Calculated properties

r²SCAN gives amorphous Co71Ti15B14 (remark: a learned potential made the glass) a density of 7.756 g/cm3, a mean coordination of 12.215, an average bond length of 2.489 Å and a formation energy per atom of -0.065 eV atom⁻¹.
r²SCAN gives amorphous Mg0.42Co0.38Zr0.2 alloy (remark: a learned potential made the glass) a density of 4.814 g/cm3, a mean coordination of 12.11, an average bond length of 2.900 Å and a formation energy per atom of 0.065 eV atom⁻¹.
r²SCAN+rVV10 predicts that amorphous Hf66Ba18Al16 oxide (remark: a learned potential made the glass) has a density of 7.701 g/cm3, a Young's modulus E of 112.590 GPa, a mean coordination of the cations of 6.243, an average bond length of 2.234 Å and a formation energy per atom of -3.590 eV atom⁻¹.
r²SCAN+rVV10 predicts that a-Se0.6Te0.3As0.1 (remark: a learned potential made the glass) has a density of 4.84 g/cm3.
a learned potential predicts that amorphous Si16Te57.1Se26.9 has a density of 4.631 g/cm3, an atomic density of 28.285 atoms/nm³ and a mean coordination number ⟨r⟩ of 2.455.
r²SCAN+rVV10 gives a-Sn0.75Zn0.14In0.11O1.81 (remark: a learned potential made the glass) a density of 6.59 g/cm3.
r²SCAN+rVV10 predicts that a-Hf0.88Si0.12O2 (remark: a learned potential made the glass) has a density of 8.72 g/cm3.
r²SCAN gives amorphous Fe47Co33B20 (remark: a learned potential made the glass) a density of 7.729 g/cm3, a mean coordination of 12.275, an average bond length of 2.454 Å and a formation energy per atom of 0.011 eV atom⁻¹.
r²SCAN+rVV10 gives a-Y0.62Ta0.32Al0.06O1.82 (remark: a learned potential made the glass) a density of 6.363 g/cm3, a Young's modulus E of 118.223 GPa, a mean coordination of the cations of 6.401, an average bond length of 2.200 Å and a formation energy per atom of -3.574 eV atom⁻¹.
r²SCAN+rVV10 predicts that a-In0.54Sn0.25Zn0.21O1.52 (remark: a learned potential made the glass) has a density of 6.68 g/cm3.
r²SCAN+rVV10 gives a-HfLaOxNy (Hf:La = 64:36, O:N = 72:28) (remark: a learned potential made the glass) a density of 8.309 g/cm3, a Young's modulus E of 113.582 GPa, a mean coordination of the cations of 6.123, an average bond length of 2.285 Å and a formation energy per atom of -3.137 eV atom⁻¹.
r²SCAN+rVV10 predicts that a-SiBOxNy (Si:B = 74:26, O:N = 32:68) (remark: a learned potential made the glass) has a density of 2.699 g/cm3, a Young's modulus E of 176.200 GPa, a mean coordination of the cations of 3.711, an average bond length of 1.656 Å and a formation energy per atom of -1.514 eV atom⁻¹.